{"compound": "AlSiCN", "space_group": "P3m1, #156", "method": "r2SCAN meta-GGA", "nearest-neighbour bond length d(Si–N) [angstrom]": 1.81, "nearest-neighbour bond length d(Si–C) [angstrom]": 1.87, "nearest-neighbour bond length d(Al–N) [angstrom]": 1.90}
{"compound": "strontium calcium telluride (Sr₅CaTe₆)", "space_group": "C2/m, #12", "method": "r²SCAN+rVV10", "nearest-neighbour bond length d(Ca–Te) [angstrom]": 3.24, "nearest-neighbour bond length d(Sr–Te) [angstrom]": 3.30}
{"compound": "RbZnVF6", "space_group": "Imma", "method": "r²SCAN+U", "nearest-neighbour bond length d(V–F) [angstrom]": 1.91, "nearest-neighbour bond length d(Zn–F) [angstrom]": 1.97, "nearest-neighbour bond length d(Rb–F) [angstrom]": 2.97}
{"compound": "CsNaS", "space_group": "P4/nmm", "method": "r²SCAN+rVV10", "nearest-neighbour bond length d(Na–S) [angstrom]": 2.81, "nearest-neighbour bond length d(Cs–S) [angstrom]": 3.56}
{"compound": "InAsS₃", "space_group": "Cmc2₁, #36", "method": "r²SCAN+rVV10", "nearest-neighbour bond length d(As–S) [angstrom]": 2.31, "nearest-neighbour bond length d(In–S) [angstrom]": 2.60}
{"compound": "thallium praseodymium telluride (TlPrTe₂)", "space_group": "R3̄m, #166", "method": "r²SCAN+rVV10", "nearest-neighbour bond length d(Pr–Te) [angstrom]": 3.20, "nearest-neighbour bond length d(Tl–Te) [angstrom]": 3.44}
{"compound": "ZnSmPO", "space_group": "R3̄m, #166", "method": "r2SCAN meta-GGA", "nearest-neighbour bond length d(Sm–O) [angstrom]": 2.32, "nearest-neighbour bond length d(Zn–P) [angstrom]": 2.38}
{"compound": "CuHfF6", "space_group": "C2/m", "method": "r2SCAN meta-GGA", "nearest-neighbour bond length d(Cu–F) [angstrom]": 1.91, "nearest-neighbour bond length d(Hf–F) [angstrom]": 1.98}
{"compound": "AuYBaTe₂Se", "space_group": "Cmcm, #63", "method": "r²SCAN+rVV10", "nearest-neighbour bond length d(Au–Se) [angstrom]": 2.68, "nearest-neighbour bond length d(Au–Te) [angstrom]": 2.74, "nearest-neighbour bond length d(Y–Se) [angstrom]": 2.94, "nearest-neighbour bond length d(Ba–Se) [angstrom]": 3.29}
{"compound": "scandium tin fluoride (ScSnF₇)", "space_group": "P2₁, #4", "method": "r2SCAN meta-GGA", "nearest-neighbour bond length d(Sn–F) [angstrom]": 1.95, "nearest-neighbour bond length d(Sc–F) [angstrom]": 2.03}
{"compound": "bismuth(III) telluride (Bi₂Te₃)", "space_group": "P3̄m1, #164", "method": "r²SCAN+rVV10", "nearest-neighbour bond length d(Bi–Te) [angstrom]": 3.06}
{"compound": "Sc4SbS2", "space_group": "Cmcm", "method": "r2SCAN meta-GGA", "nearest-neighbour bond length d(Sc–S) [angstrom]": 2.49, "nearest-neighbour bond length d(Sc–Sb) [angstrom]": 2.88}